According to r²SCAN on HSE06 geometries, Ti incorporated on the In sublattice complexed with N incorporated on the O sublattice in cubic In2O3 (charge +1, spin 1/2, on the In site with 6 O at a mean 2.19 Å, about C1 symmetry, nucleus: In with 6 O at 2.11 to 2.27 Å, 4.18 Å from the atom with the most spin) (remark: this charge is never the stable one; the isotropic part lacks core polarization) has an isotropic hyperfine coupling constant a_iso for ¹¹⁵In of -16.0 MHz and a b(¹¹⁵In) (A∥ = a + 2b) of 1.00 MHz.

According to r²SCAN on HSE06 geometries, P on the In site in ZB InP (charge +1, spin 1/2, about C3v symmetry, nucleus: In with 4 P at 2.55 to 2.57 Å, 2.57 Å from the atom with the most spin, mean of 3 alike) (remark: its structure isn't quite that of the measured centre; rough, as it's sensitive to the k-mesh; the isotropic part lacks core polarization; in a test radical the isotropic part was over 25% off the all-electron value) has an isotropic hyperfine coupling constant a_iso for ¹¹⁵In of -8.65 MHz and a b(¹¹⁵In) (A∥ = a + 2b) of 4.34 MHz.